Calculated properties

Crystal  Symmetry  System  Method  Remark  Result
Cu3 Ni4 Sn7  P3m1  -  MACE-MPA-0 (machine-learned potential)  without LO-TO splitting  ω_max(Γ) 236 cm⁻¹
Ca3 Cl2 Cu2 O4  I4/mmm  uniaxial strain ε = +2.4% along [001]  PBEsol  -  volume per atom 14.3 Å3/atom